First-principles data

- EuSnF7 in P2_1, #4, (100) surface plane, film thickness 11.8 Å: HSE06 EA 6.59 eV
- CaYAuGe in F-43m, #216, Ga_Ge defect, 1 out of 8: r2SCAN ΔE_sub 0.21 eV
- In3SeF7 in P3m1: HSE06+D3 mean atomic volume 21.3 A^3/atom
- TiNbRu2 in P4/mmm, #123: PET-OMAD-S (machine-learned potential) mean atomic volume 14.8 A^3/atom
- LaNiBi in F-43m, #216, (110) surface plane, film thickness 7.0 Å: PET-OMat-S (machine-learned potential) γ_surf 0.83 J/m²
- Fe2Al3Si in Fd-3m, #227, Ga_Al defect, 1 out of 12: OFR2 density of electronic states g(E) within roughly 0.4 eV on either side of the Fermi level 0.570 states/eV per atom
- RhPd4Zn5 in P4/mmm, #123, (101) surface plane, film thickness 5.9 Å: HISS (remark: doubtful) vacuum work function 4.23 eV
- Li2MgI4 in Cmmm, neutral I vacancy (5-fold site), 42-atom cell: r2SCAN mean outward relaxation of the nearest neighbours around the defect 0.011 angstrom, largest displacement of a host atom 0.355 angstrom